First-principles data

| compound | symmetry | theory | remark | formation energy per atom [eV per atom] | experiment |
|---|---|---|---|---|---|
| In5P4As | I-4m2, no. 119 | LAK | - | -0.46 | - |
| Ru2Ir2Cu3Al7 | P4mm, no. 99 | LDA | doubtful: it includes the strain energy of another functional's geometry | -0.55 | - |
| Bi2O3 | P-3m1, no. 164 | MS2 | doubtful: it includes the strain energy of another functional's geometry | -1.10 | Bi2O3 (P21/c): formation enthalpy = -573.9 kJ/mol |
| CsScNb2O7 | P4/mmm, no. 123 | GGA-PBE | doubtful: it includes the strain energy of another functional's geometry | -2.56 | - |
| HfSi5Ge6 | Cm, no. 8 | vdW-DF-cx | - | 0.12 | - |
| N-melilite (Y2Si3N4O3) | - | GGA-PBE | - | -2.10 | - |
| cubic Ti2C | - | GGA-PBE | doubtful: it includes the strain energy of another functional's geometry | -0.71 | - |
| GePbCSn | Pmm2, no. 25 | PET-OMat-S (machine-learned potential) | - | 0.77 | - |
| Ta3Ga | Cmmm | GGA-PBE | - | -0.08 | - |
| ScInGa2O6 | R3, no. 146 | GGA-PBE | doubtful: it includes the strain energy of another functional's geometry | -2.14 | - |
| Re3NbS5Se3 | P3m1, no. 156 | rev-vdW-DF2 | - | -0.48 | - |
| InBi | Pmmn, no. 59 | PBE+D4 | - | 0.01 | - |
| Re4Se3Te5 | Pm, no. 6 | PET-OMat-S (machine-learned potential) | doubtful: it includes the strain energy of another functional's geometry | -0.07 | - |
| In2GaAs3 | Imm2, no. 44 | GGA-PBE | - | -0.28 | - |
| CdNiS2 | R3m, no. 160 | PET-OMat-S (machine-learned potential) | - | -0.33 | - |
| NaCuSc2Te4 | P4/mmm, no. 123 | PET-OMAD-S (machine-learned potential) | - | -0.78 | - |